Calculated properties

## beta-Si3N4 (0001) (clean surface), surface Si atom (bonded to 3 N, and to O of the adsorbate; 0.3 Å below the adsorbate-free surface's top heavy atom) beside intact adsorbed H2O2, at a coverage of 0.67/nm²
r2SCAN ΔSCF on r2SCAN+rVV10 geometries results
remark: its lab check passed, but had no case like this; the surface is metastable, as it has a lower form; at best metastable, as a reacted form is lower
core-level Si 2p3/2 binding energy (from the vacuum level of the adsorbate-free surface, calibrated to one measured line): 107.32 eV
core-level Si 2p3/2 binding-energy shift (relative to the substrate's own line): 0.51 eV
initial-state part of the Si 2p3/2 shift (relative to the substrate's own line): 0.38 eV
final-state (screening) part of the Si 2p3/2 shift (relative to the substrate's own line): 0.13 eV

## TiAl3 [No. 139], Ru diffusion via vacancies, solute Ru substituted for Al plus an Al vacancy as the starting pair, whose minimum-energy configuration has Ru on the Ti site, rich conditions bounded by the pure elements or by vacancies forming spontaneously, ignoring competing phases
r²SCAN results
remark: this method missed its lab check; an upper bound; diffusion in real samples may be far faster
activation energy of diffusion with equilibrium vacancies (Ti-rich): 2.83 eV
activation energy of diffusion with equilibrium vacancies (Al-rich): 3.40 eV

## wurtzite AlN co-doped with Ca (16.7% of cation sites) and Ge (16.7% of cation sites), fully relaxed, one Al32Ca8Ge8N48 SQS, uniform switching through the layered hexagonal (P6_3/mmc) structure
r²SCAN results
remark: not checked against measurements
switching barrier: 310.6 meV per formula unit
energy of the reversed state relative to the start, with the dopants left in place: -9.8 meV per formula unit
spontaneous polarization (half the charge switched along c): 125.6 μC/cm²

## o-HfO2 [No. 29], Ta(Hf)–Al(Hf) complex, most stable geometry for each charge state
DD-r2SCAN results
remark: not checked against measurements
lowest principal value of the elastic dipole (positive if it expands the crystal) (charge 0): -15.2 eV
middle principal value of the elastic dipole (positive if it expands the crystal) (charge 0): -12.3 eV
highest principal value of the elastic dipole (positive if it expands the crystal) (charge 0): -1.5 eV

## aqueous-phase [WCl(OH)4(H2O)]−, triplet state, octahedral geometry
B3LYP-D4/C-PCM with no outer waters results
highest harmonic wavenumber: 3821 cm-1

## cubic AlAs, Va(As)–C(As) complex, defect charge of 0
r²SCAN results
remark: such values missed their lab check; one k-point can split like atoms by about 0.3 eV
initial-state As 3d binding-energy shift from the perfect crystal (mean over 2 atoms 3.3 Å from the defect's centre): 0.08 eV
initial-state As 3d binding-energy shift from the perfect crystal (mean over 2 atoms 3.4 Å from the defect's centre): 0.17 eV
initial-state As 3d binding-energy shift from the perfect crystal (mean over 4 atoms 5.2 Å from the defect's centre, the lower in value of 2 sorts there): -0.10 eV
initial-state As 3d binding-energy shift from the perfect crystal (one atom 5.2 Å from the defect's centre, the higher in value of 2 sorts there): 0.12 eV
initial-state As 3d binding-energy shift from the perfect crystal (one atom 5.9 Å from the defect's centre): -0.10 eV

## rutile TiO2 with 1 Zn for Ti and 2 F for O in 16 formula units, lowest arrangement found, stress-free, space group C2/m
HSE06 on r2SCAN+rVV10 geometries results
remark: not checked against measurements
calculated band gap: 3.54 eV

## bare Co(0001), surface Co atom (bonded to 9 Co, and to O of the adsorbate; 0.1 Å above the adsorbate-free surface's top heavy atom; one of 3 alike) beside intact adsorbed OH, coverage 1.19 per nm²
RPBE ΔSCF on r2SCAN+rVV10 geometries results
remark: about the mean of a spin-split line
core-level Co 2p3/2 binding-energy shift (relative to the substrate's own line): -0.15 eV

## gaseous SnMe3(acac), name: (acetylacetonato)trimethyltin
binary-encounter-Bethe (BEB) theory on G0W0 levels//ωB97X-D3(BJ) results
remark: not checked against measurements
electron energy at the peak of the ionization cross section: 74 eV

## diamond-cubic Ge [No. 227], N(Ge)–C(Ge) complex, at the measured lattice, charge 0, C3v symmetry, local vibrational mode: the 2nd highest of 3, 2-fold degenerate
RPBE results
remark: the cell may be too small
harmonic wavenumber (64-site cell, one k-point): 552 cm-1

## Al(N(CH3)2)2(acac) adsorbed on Al-terminated Ni2Al3(10-11), acac: acetylacetonate
r2SCAN+rVV10//rev-vdW-DF2 results
remark: the same calculation in rev-vdW-DF2 missed its lab check on binding energies
harmonic free energy of adsorption at 10 Pa (200 °C): -2.11 eV
harmonic free energy of adsorption at 10 Pa (300 °C): -1.75 eV
harmonic free energy of adsorption at 10 Pa (400 °C): -1.39 eV

## amorphous In-Ga oxide (In:Ga = 1:5), O atom (bonded to 2 In and 1 Ga; to 1 In and 2 Ga without the defect; 2.95 Å from the defect) at an O vacancy (charge 0; the missing O was bonded to 1 In and 2 Ga; nearest metals Ga at 1.4 Å, In at 2.0 Å, Ga at 2.7 Å, Ga at 2.9 Å and Ga at 3.3 Å)
r²SCAN results
remark: such values missed their lab check; a learned potential made the glass
quadrupole coupling C_Q of ¹⁷O: 3.73 MHz
field-gradient asymmetry η: 0.69

## P at the coincidence interface of Ir(111) with TiN(001), substituting on the most compressed Ir site, one solute atom per 1.02 nm², matched at 16:11 surface cells, rotated by 4.3°, TiN strained by 3.6% and 0.3%
r²SCAN results
remark: not checked against measurements; an idealized interface, with no sites tried inside the TiN
segregation energy from a substitutional site in bulk Ir (negative if bound): -0.46 eV

## α-Al2O3 [R-3c], Zn on Al's site next to interstitial H, in its lowest form at each charge
HSE06 results
remark: not checked against measurements
change in formation energy at a hydrostatic volume change of -1.5% (charge 0): 180 meV
change in formation energy at a hydrostatic volume change of +1.5% (charge 0): -178 meV
change in formation energy at -2% biaxial strain in the (001) plane (charge 0): 408 meV
change in formation energy at +2% biaxial strain in the (001) plane (charge 0): -406 meV
change in formation energy at -1% strain under uniaxial stress along [100] in the most favourable orientation (charge 0): 49 meV
change in formation energy at +1% strain under uniaxial stress along [100] in the most favourable orientation (charge 0): -111 meV

## gas-phase ion-pair formation e⁻ + Cu(OH)(iPr-amd) → Cu(iPr-amd)⁺ + OH⁻ + e⁻, iPr-amd: N,N'-diisopropylacetamidinato
ωB97M-V//ωB97X-D3(BJ) results
remark: not checked against measurements
thermochemical threshold energy at 0 K: 8.15 eV

## hydroxylated m-ZrO2(001), bridging OH 7.5 nm⁻², etch step *Zr + *OH + HF(g) + NH3(g) → *Zr-F + H2O(g) + NH3(g) (HF turning OH into H2O, with NH3 as the proton's relay), lateral cell size: 1.07 nm²
HSE06-D3(BJ)//r2SCAN+rVV10 results
calculated gap of the thin slab with its surface states (before the step): 5.52 eV
highest occupied level of the slab (before the step, relative to vacuum): -7.86 eV
lowest unoccupied level of the slab (before the step, relative to vacuum): -2.35 eV
calculated gap of the thin slab with its surface states (after the step, with any gaseous product gone): 5.58 eV
highest occupied level of the slab (after the step, with any gaseous product gone, relative to vacuum): -7.99 eV
lowest unoccupied level of the slab (after the step, with any gaseous product gone, relative to vacuum): -2.41 eV